## ordered Hf0.25Zr0.75O2 in #1
PBE results
longest distance from Zr to its first shell of neighbours: 2.298 Å

## ordered Zr0.25Ti0.75O2 in #3, P = 5 GPa
PBEsol results
longest distance from Zr to its first shell of neighbours: 2.188 Å
change in volume: -2.488 %

## ordered Co2Hf0.5Zr0.5Si2 in #65, uniaxial strain ∥ [010]: +1.5%
PBE results
longest distance from Zr to its first shell of neighbours: 3.073 Å
mean transverse strain: -0.409 %

## sodium lanthanum zirconium oxide (NaLaZr2O6) in #44, uniaxial strain ∥ [010]: +2%
PBEsol results
longest distance from Zr to its first shell of neighbours: 2.165 Å
mean transverse strain: -0.406 %

## lead zirconium tin oxide (Pb2ZrSnO6) in #25, ε_biax = +1.2% in the (010) plane
PBEsol results
longest distance from Zr to its first shell of neighbours: 2.262 Å
strain normal to the (010) plane: -0.741 %

## ordered Hf0.5Zr0.25Ti0.25N in #8, ε_biax = -0.8% in the (001) plane
PBE results
longest distance from Zr to its first shell of neighbours: 2.334 Å
strain normal to the (001) plane: 0.548 %

## C3Hf2N3Zr4 in #12, ε_biax = +1.2% in the (100) plane
PBE results
longest distance from Zr to its first shell of neighbours: 2.370 Å
strain normal to the (100) plane: -0.616 %

## ordered Hf0.25Zr0.25Ti0.5Si2 in #8, P = 2 GPa
PBE results
longest distance from Zr to its first shell of neighbours: 2.998 Å
change in volume: -1.511 %